At the ωB97X-D3(BJ) level, gaseous AsMe2(OiPr)⁺ (doublet, cation of: isopropoxydimethylarsine) shows a shortest central atom–ligand distance d(As–C) of 1.911 angstrom, a center-to-ligand d$_{max}$(As–C) of 1.921 angstrom, a d(As–O) of 1.713 angstrom, a bond angle ∠(C–As–C) of 112 °, a smallest C–As–O bond angle of 103 ° and a largest ∠C–As–O of 110 °.